Simulation summary

According to HSE06, Tl substituting for Pb (Tl(Pb)) in galena (PbS) (1 in 16) has a calculated widest gap near the Fermi level of 0.232 eV and a calculated gap between filled and empty levels of 0.000 eV. When undoped PbS (Fm-3m) is measured, the band gap is 0.42 eV (300 K). At the HSE06 level, the (100) face of gallium aluminum nitride (Ga2Al5N7) [C2/m] (9.1 Å film) (remark: doubtful: the cells may differ in a second way, such as a distortion that only some of them made, so their differences needn't come from the stated change) shows a calculated smallest direct gap of 3.370 eV. According to PBEsol, the (001) face of potassium arsenide (KAs) [P212121] (11.5 Å film) has a calculated band gap of 0.92 eV. At the r2SCAN level, titanium molybdenum nickel silicide (Ti3MoNi4Si4) [Pm] shows a density of states within about 0.4 eV of the Fermi level of 0.594 states/eV per atom. At the r2SCAN level, the neutral Pd vacancy (V(Pd)) (site 1 of 4) in ordered Ba0.25Ca0.75Pd2 [P3m1] (36-atom cell) shows a mean outward shift of the defect site's first shell of neighbours of -0.039 Å and a largest shift of a host atom of 0.055 Å. At the HSE06 level, Au substituting for Rh (Au(Rh)) in intermetallic TiRh3 [P63/mmc] (1 in 18) (remark: doubtful: it includes the strain energy of another functional's geometry) shows a substitution energy of 0.72 eV. According to HSE06, the (100) surface of Zr3TiMo2N6 [C2/m] (15.5 Å film) has a calculated band gap of 0.00 eV. According to r2SCAN, Cu substituting for Li (Cu(Li)) (site 2 of 2) in hexagonal LiO (6.25% Cu) has a largest spin moment on one atom of 0.202 μB. According to rev-vdW-DF2, NbW3S7Se [Cm] has a formation energy of -0.98 eV/atom. At the MACE-MPA-0 (machine-learned potential) level, barium yttrium oxide (Ba2Y2O5) [C2/m] shows a bulk modulus of 97 GPa. According to r2SCAN, Sc4Hf4CoIr3Cu4 [P-43m] (remark: doubtful: it includes the strain energy of another functional's geometry) has a formation energy of -0.59 eV/atom. According to HSE06, the (110) face of intermetallic LaRhAl2 [Cmcm] (11.8 Å film) has a work function of 4.31 eV.